First-principles data

When Ag2CuF4 (#64) (+0.5% biaxial strain in the (001) plane) is calculated with HSE, the net magnetization is 0.14 Bohr magnetons per atom. We ran HSE on Ag4Au5Mn (#10) (remark: not the ground state) and found that its net magnetization is 0.46 Bohr magnetons per atom. When CoLi7 (#225) is calculated with HSE12 (remark: not the ground state), the net magnetization is 0.24 Bohr magnetons per atom. We ran HSE on Ta7Pt6 (#166) (-1% uniaxial strain along [11-20]) and found that its calculated band gap E_g is 0.00 eV.